Simulation summary

compound	symmetry	system	method	calculated energy band gap [eV]
HfPdSi	P21/m	(010) surface, 7.8 Å film	mBEEF	0.00